{"compound": "monoclinic RbSbS2", "space_group": "C2/c", "method": "r2SCAN+rVV10", "bulk modulus B [GPa]": 18}
{"compound": "tetragonal TiScN2", "space_group": "P4/mmm", "method": "r2SCAN", "bulk modulus B [GPa]": 251}
{"compound": "orthorhombic Be2TeSe", "space_group": "Pna2_1", "method": "r2SCAN+rVV10", "bulk modulus B [GPa]": 70}
{"compound": "Li2CuVSe2S2", "space_group": "Pmn21", "method": "r2SCAN", "bulk modulus B [GPa]": 42}
{"compound": "orthorhombic Co2NiCaO6", "space_group": "Cmcm", "method": "r2SCAN+rVV10", "bulk modulus B [GPa]": 135}
{"compound": "rhombohedral W2Ta3B12", "space_group": "R-3m", "method": "r2SCAN", "bulk modulus B [GPa]": 303}
{"compound": "triclinic NbTa3CaSrSi8O28", "space_group": "P1", "method": "r2SCAN", "bulk modulus B [GPa]": 30}
{"compound": "monoclinic AlMgSiP3", "space_group": "Cm", "method": "r2SCAN", "bulk modulus B [GPa]": 82}
{"compound": "tetragonal GaLiO2", "space_group": "I-42d", "method": "r2SCAN", "bulk modulus B [GPa]": 98}
{"compound": "Cu2Se", "space_group": "P21/c", "method": "r2SCAN+rVV10", "bulk modulus B [GPa]": 49}
{"compound": "CaAlZr6N8", "space_group": "P3m1", "method": "PBEsol", "bulk modulus B [GPa]": 228}
{"compound": "cubic MoHf", "space_group": "Pm-3m", "method": "r2SCAN", "bulk modulus B [GPa]": 168}
{"compound": "BONH2", "space_group": "P212121", "method": "r2SCAN", "bulk modulus B [GPa]": 96}
{"compound": "rhombohedral Zr3N2", "space_group": "R-3m", "method": "PBEsol", "bulk modulus B [GPa]": 196}
{"compound": "tetragonal Ge4SiO4Te2Se4", "space_group": "I-4", "method": "r2SCAN", "bulk modulus B [GPa]": 13}
{"compound": "SrZr2N3", "space_group": "P-3m1", "method": "r2SCAN", "bulk modulus B [GPa]": 189}
{"compound": "rhombohedral BiSr2Br", "space_group": "R-3m", "method": "r2SCAN+rVV10", "bulk modulus B [GPa]": 25}
{"compound": "cubic Hg6Cu7", "space_group": "I-43m", "method": "r2SCAN", "bulk modulus B [GPa]": 81}
{"compound": "orthorhombic BeY2O4", "space_group": "Pnma", "method": "r2SCAN", "bulk modulus B [GPa]": 118}
{"compound": "NiPd3O8", "space_group": "P4332", "method": "r2SCAN", "bulk modulus B [GPa]": 98}
{"compound": "monoclinic Sn2Ca2Te3Se", "space_group": "P2_1/m", "method": "r2SCAN+rVV10", "bulk modulus B [GPa]": 46}
{"compound": "LaAuTe", "space_group": "Pnma", "method": "PBEsol", "bulk modulus B [GPa]": 65}
{"compound": "orthorhombic Al2CuNaTe4", "space_group": "Pmn2_1", "method": "r2SCAN+rVV10", "bulk modulus B [GPa]": 42}
{"compound": "rhombohedral InSiAsS", "space_group": "R3m", "method": "r2SCAN+rVV10", "bulk modulus B [GPa]": 34}